When an O atom (bonded to 3 In; 3.79 Å from the defect) at an O vacancy holding one H (charge +1; as H on metal; the missing O was bonded to 2 In and 1 Ga; nearest metals Ga at 1.9 Å, In at 2.3 Å, In at 2.6 Å, Zn at 2.8 Å and In at 3.1 Å) in melt-quenched amorphous InGaZnO4 (quench rate 270 K/ps) is calculated with HSE06 on r2SCAN geometries (remark: such values missed their lab check; a learned potential made the glass), the NQCC C_Q for ¹⁷O is 4.82 MHz.

When an O atom (bonded to 4 In at 2.07 to 2.60 Å) in amorphous InGaO_x (In/Ga = 3/1) (defect-free, quenched sample 2) is calculated with r2SCAN with semicore states (remark: such values missed their lab check; a learned potential made the glass; the sign means little, as η is near 1), the NQCC C_Q for ¹⁷O is 2.93 MHz.

We ran DFT-r2SCAN on an O atom (bonded to 1 In and 3 Zn; 3.43 Å from the defect) at an O vacancy (charge 0; the missing O was bonded to 2 In and 1 Ga; nearest metals In at 1.6 Å, Ga at 1.9 Å, In at 2.0 Å, Ga at 3.2 Å and Ga at 3.2 Å) in amorphous In-Ga-Zn oxide (In:Ga:Zn = 1:3:2) (remark: such values missed their lab check; a learned potential made the glass) and found that its NQCC C_Q for ¹⁷O is -2.82 MHz and its EFG tensor asymmetry is 0.44.

When an O atom (bonded to 3 In and 1 Ga; 2.85 Å from the defect) at interstitial H (charge -1; as H on metal; nearest metals Ga at 1.7 Å, In at 2.0 Å, Ga at 3.3 Å, In at 3.3 Å and In at 3.4 Å) in amorphous InGaO_x (In/Ga = 1/1) is calculated with DFT-r2SCAN (remark: such values missed their lab check; a learned potential made the glass; usually not the lowest form at this charge), the NQCC C_Q for ¹⁷O is 2.38 MHz and the EFG tensor asymmetry is 0.80.